The (001) surface plane of rocksalt TiN (d_slab = 10.5 Å) was studied in DFT (PBE) (remark: doubtful: it includes the strain energy of another functional's geometry), where its surface energy equals 1.2 J/m2. The (100) surface plane of Ni2CoSi6 (space group I4/mmm, tetragonal) (d_slab = 7.6 Å) was studied in r2SCAN meta-GGA (remark: doubtful: it includes the strain energy of another functional's geometry), where its surface energy equals 1.6 J/m2. The (111) surface plane of cuprite (Cu2O) (d_slab = 9.8 Å) was studied in PBE+U+D3(BJ) (remark: doubtful: it includes the strain energy of another functional's geometry), where its surface energy equals 1.3 J/m2. The (100) surface of PbSn4Se5 (space group I4/mmm) (6.3 Å film) was studied in PET-OMAD-S (machine-learned potential), where its surface energy equals 0.6 J/m2.